{"compound": "Ga dangling bond (backed by three N) with added F near the interface of SiO2 on the polar faces of Al0.25Ga0.75N", "system": "Al0.25Ga0.75N side of interface 1 with SiO2 (Al0.25Ga0.75N(0001), metal polarity), distance 0.6 Å", "method": "r2SCAN", "remark": "one site in one model; the site was built around H, so may be tight; a lower structure may be missing; the passivant also bonds to other atoms; not checked against measurements", "binding energy (positive if bound) relative to interstitial F 4.8 Å into the Al0.25Ga0.75N (Fermi level at the VBM of Al0.25Ga0.75N) [eV]": 2.22, "binding energy (positive if bound) relative to interstitial F 4.8 Å into the Al0.25Ga0.75N (Fermi level at mid-gap of Al0.25Ga0.75N) [eV]": 3.31, "binding energy (positive if bound) relative to interstitial F 4.8 Å into the Al0.25Ga0.75N (Fermi level at the CBM of Al0.25Ga0.75N) [eV]": 2.79}